CaMgAu2 (P4/mmm), neutral Mg vacancy, 32-atom cell | r2SCAN | density of states within about 0.4 eV of the Fermi energy: 0.386 states/eV per atom
Hf2Ti3Rh (R-3m, No. 166), neutral hafnium-on-titanium antisite defect, 24 atoms per supercell, pure elements as reference | PET-OMAD-S (machine-learned potential) | formation energy: 0.29 eV
HfAuIn(11-20) slab (P-6m2, No. 187), d_slab = 9.3 Å | r2SCAN (remark: doubtful) | density of states within about 0.2 eV of the Fermi energy: 0.622 states/eV per atom
Po2Bi2S (R-3m, No. 166), two-dimensional structure, 1 layer thick | LDA | ΔEf: -0.20 eV per atom
HfMoS2Te2 (P-6m2), Bi substituting for Te, 12.5% Bi | HLE17 | density of states within about 0.4 eV of the Fermi energy: 0.527 states/eV per atom
karrooite (MgTi2O5) (Cmcm), Ca substituting for Ti, 1 in 12 | r2SCAN+rVV10 | net spin magnetization integrated over the cell: 0.000 Bohr magnetons | maximum local spin moment: 0.424 Bohr magnetons
Y4Ru2Ag (R-3m, No. 166) | optB88-vdW | density of states within about 0.2 eV of the Fermi energy: 0.491 states/eV per atom
V2Ir9Cu (P4/mmm, No. 123) | optB86b-vdW | density of states within about 0.4 eV of the Fermi energy: 0.814 states/eV per atom
Rb2AgCl7 (C2/m, No. 12) | r2SCAN+rVV10 | ΔEf: -1.20 eV per atom
Zr2RuGa3 (P6_3/mmc, No. 194), neutral ruthenium-on-zirconium antisite defect, 36 atoms per supercell, pure elements as reference | r2SCAN | formation energy: 0.63 eV
Hf5Al11 (P4mm, No. 99), substitutional nickel impurity at the aluminum site (site 2 of 7), substitution level 1/22 | PBEsol | energy of substitution: -0.18 eV
LaNiAgSi2(100) slab (P4/nmm, No. 129), d_slab = 4.2 Å | PBEsol | surface energy: 1.46 J m⁻²